Simulation summary

| crystal | space group | system | functional | remark | result |
|---|---|---|---|---|---|
| YFe5 | P6/mmm | -2% biaxial strain in the (0001) plane | SevenNet-0 (machine-learned potential) | - | energy relative to the unstrained structure 5.873 meV atom⁻¹; mean in-plane stress (negative in compression) -3.337 GPa |
| ordered In2.5Al0.5N2P | Cm, monoclinic | +1.2% uniaxial strain parallel to [100] | MACE-MPA-0+D3(BJ) (machine-learned potential) | - | energy relative to the unstrained structure 0.718 meV atom⁻¹; longitudinal stress in uniaxial tension (+) or compression (−) 1.107 GPa |
| ordered Sn0.5Ge0.25Si0.25O2 | C2, monoclinic | (001) plane strained biaxially by -1% | DFT (PBEsol) | - | energy relative to the unstrained structure 0.394 meV atom⁻¹; mean in-plane stress (negative in compression) -0.084 GPa |
| Hg3Zn3S5Se | P3m1 | +2% biaxial strain in the (0001) plane, other dimensions held | MACE-MPA-0+D3(BJ) (machine-learned potential) | - | energy relative to the unstrained structure 7.010 meV atom⁻¹; mean in-plane stress (negative in compression) 2.312 GPa |
| ordered Hg0.125Cd0.875S0.75Te0.25 | P3m1, trigonal | (0001) plane strained biaxially by +2% | MACE-MPA-0+D3(BJ) (machine-learned potential) | - | energy relative to the unstrained structure 5.006 meV atom⁻¹; mean in-plane stress (negative in compression) 1.440 GPa |
| In6AlAs7 | Cm, monoclinic | -0.8% uniaxial strain parallel to [100] | DFT (PBEsol) | - | energy relative to the unstrained structure 0.281 meV atom⁻¹; longitudinal stress in uniaxial tension (+) or compression (−) -0.396 GPa |
| ZrSi4GeN8 | I-4, tetragonal | (001) plane strained biaxially by +0.8% | DFT (PBE) | - | energy relative to the unstrained structure 1.036 meV atom⁻¹; mean in-plane stress (negative in compression) 1.884 GPa |
| ordered W0.75Mo0.25Se2 | Imm2, orthorhombic | (010) plane strained biaxially by -3% | PET-OMat-S+D3(BJ) (machine-learned potential) | - | energy relative to the unstrained structure 25.71 meV atom⁻¹; mean in-plane stress (negative in compression) -7.230 GPa |
| KInTe2 | I4/mcm | +4.5% biaxial strain in the (110) plane, other dimensions held | PET-MAD-S 1.6 (machine-learned potential) | - | energy relative to the unstrained structure 20.62 meV atom⁻¹; mean in-plane stress (negative in compression) 1.905 GPa |
| ordered Ba0.5Sr0.5HfO3 | Pmm2, orthorhombic | +2.4% uniaxial strain parallel to [001] | PET-OMAD-S (machine-learned potential) | - | energy relative to the unstrained structure 5.265 meV atom⁻¹; longitudinal stress in uniaxial tension (+) or compression (−) 4.964 GPa |
| nickel titanium (TiNi) | P4/nmm, tetragonal | (001) biaxial strain, ε∥ = +3%, ε⊥ = 0 | r2SCAN meta-GGA | doubtful: it includes the strain energy of another functional's geometry | energy relative to the unstrained structure 6.612 meV atom⁻¹ |
| HfSnSSe3 | - | sheet, +1.5% biaxial strain in its plane | PET-OMat-S (machine-learned potential) | - | energy relative to the unstrained structure 3.516 meV atom⁻¹; average in-plane stress (tensile positive) 0.829 N/m |